DFT results

YMo16O44 (P1); r²SCAN+U; Y 4d orbital occupancy per atom: 1.0; barycentre of the filled part of the Y 4d band referenced to the valence band edge E_v: -4.88 eV; Mo 4d orbital occupancy per atom: 3.5; barycentre of the filled part of the Mo 4d band referenced to the valence band edge E_v: -5.27 eV; O 2p orbital occupancy per atom: 4.8; barycentre of the filled part of the O 2p band referenced to the valence band edge E_v: -4.20 eV
SmCoB5O10 (P21/c); r²SCAN+U; Sm 5d orbital occupancy per atom: 1.1; barycentre of the filled part of the Sm 5d band referenced to the valence band edge E_v: -3.52 eV; Co 3d orbital occupancy per atom: 7.2; barycentre of the filled part of the Co 3d band referenced to the valence band edge E_v: -2.38 eV; B 2p orbital occupancy per atom: 1.1; barycentre of the filled part of the B 2p band referenced to the valence band edge E_v: -5.83 eV
Y4InTe2Se (P2/m); r²SCAN+rVV10; Te 5s orbital occupancy per atom: 1.6; normalized first moment of the occupied Te 5s projected density of states about E_F: -12.59 eV; Te 5p orbital occupancy per atom: 4.5; normalized first moment of the occupied Te 5p projected density of states about E_F: -4.22 eV; Se 4p orbital occupancy per atom: 4.6; normalized first moment of the occupied Se 4p projected density of states about E_F: -4.87 eV
RhTeCl (C2/m); r²SCAN+rVV10; Cl 3p orbital occupancy per atom: 5.4; barycentre of the filled part of the Cl 3p band referenced to the valence band edge E_v: -4.14 eV
Ba2PuO3N (Immm); r2SCAN meta-GGA; Ba 5p orbital occupancy per atom: 5.9; barycentre of the filled part of the Ba 5p band referenced to the valence band edge E_v: -12.39 eV; Pu 6d orbital occupancy per atom: 1.6; barycentre of the filled part of the Pu 6d band referenced to the valence band edge E_v: -3.58 eV; Pu 5f orbital occupancy per atom: 4.9; barycentre of the filled part of the Pu 5f band referenced to the valence band edge E_v: -1.30 eV
CeCrF5 (C2/c); r²SCAN+U; F 2p orbital occupancy per atom: 5.6; barycentre of the filled part of the F 2p band referenced to the valence band edge E_v: -5.88 eV
CuZn15 (P-6m2); r2SCAN meta-GGA; Cu 3d orbital occupancy per atom: 9.8; normalized first moment of the occupied Cu 3d projected density of states about E_F: -3.68 eV; Zn 3d orbital occupancy per atom: 10; normalized first moment of the occupied Zn 3d projected density of states about E_F: -8.20 eV
ordered Li2Sn0.5Si0.5O3 (C2); r2SCAN meta-GGA; O 2p orbital occupancy per atom: 5.2; barycentre of the filled part of the O 2p band referenced to the valence band edge E_v: -2.17 eV